Computed values

Calculations on TaPd intermetallic [P4/nmm, #129] with vdW-DF3-opt1 yield a heat of formation of -0.36 eV/atom. Calculations on CaPbAl2O5 [Cm] with DFT (PBEsol) yield a harmonic mean of the directional hole effective masses of 1.473 m_0 and a median optical transition energy of 6.871 eV. With HISS, we obtain for cesium uranium zirconium telluride (CsUZrTe5) [Pmma, #51] (+0.75% shear deformation between [001] and [010]) (remark: doubtful) a magnetization M of 0.30 Bohr magnetons per atom. Calculations on niobium molybdenum nitride (Nb3MoN2) [P3m1, #156] with HSE06 hybrid DFT yield a V/N of 13.1 Å^3/atom. Calculations on hexagonal close-packed Ar with PET-OMAD-S+D3(BJ) (machine-learned potential) yield a V/N of 39.1 Å^3/atom. Calculations on silver copper fluoride (Ag2CuF4) [Cmce, #64] with DFT (PBEsol) yield a magnetization M of 0.14 Bohr magnetons per atom. With r2SCAN meta-GGA, we obtain for Sr2Au6In intermetallic [Fm-3m, #225] (under an applied pressure of 2 GPa) a V/N of 23.3 Å^3/atom. With DFT (PBEsol), we obtain for barium chromium niobium oxide (Ba2CrNbO6) [Fm-3m, #225] (+1.6% uniaxial deformation along [111]) (remark: not the ground state) a V/N of 12.8 Å^3/atom. Calculations on tantalum phosphide (Ta3P4) [Immm, #71] with rSCAN (remark: doubtful: it includes the strain energy of another functional's geometry) yield a heat of formation of -0.71 eV/atom. Calculations on AsCu3 [Pm-3m, #221] with SevenNet-l3i5 (machine-learned potential) yield a Hill-averaged shear modulus GH of 9.76 GPa, a Young's modulus E in the Hill approximation of 28.50 GPa, an elastic stiffness constant C11 of 152.2 GPa, an elastic stiffness constant C12 of 100.5 GPa, an elastic stiffness constant C44 of 4.38 GPa and a polycrystalline Poisson's ratio ν (Hill average) of 0.460. With PBEsol+SOC, we obtain for ScRuC2 [P4/nmm] a calculated E_gap of 0.00 eV. Calculations on MnPd2Co intermetallic [I4/mmm, #139] with HSE06 hybrid DFT yield a calculated E_gap of 0.00 eV. Calculations on WPd8 intermetallic [I4/mmm, #139] with GFN1-xTB (tight binding) yield a V/N of 15.7 Å^3/atom. With PBEsol+DMFT, we obtain for NbWCo10 intermetallic [P312, #149] a calculated E_gap of 0.00 eV. With HSE06 hybrid DFT, we obtain for VPb2 intermetallic [P6222, #180] (remark: not the ground state) a heat of formation of 0.22 eV/atom. Calculations on CrFe5Al4 intermetallic [P4/mmm, #123] with MACE-MPA-0 (machine-learned potential) yield a V/N of 11.6 Å^3/atom.